With DFT-r2SCAN, we obtain for a Zn atom (bonded to 4 O; 3.79 Å from the defect) at an O vacancy (charge 0; the missing O was bonded to 2 In and 1 Ga; nearest metals Ga at 1.2 Å, In at 1.8 Å, In at 2.6 Å, Ga at 3.3 Å and Zn at 3.6 Å) in low-density amorphous InGaZnO$_{4}$ (5.53 g/cm³) (remark: such values missed their lab check; a learned potential made the glass) a quadrupole coupling C_Q of ⁶⁷Zn of 23.9 MHz and a field-gradient asymmetry η of 0.15.